DFT results

| Crystal | System | Method | Remark | E_ads (negative for stable adsorption) [eV] |
|---|---|---|---|---|
| FNO/α-cristobalite SiO2(101), single-silanol density 4.9 nm⁻² | intact molecule, surface coverage 0.61 nm^-2 | RPBE-D3//r²SCAN+rVV10 | the same calculation in r2SCAN+rVV10 missed its lab check | -0.35 |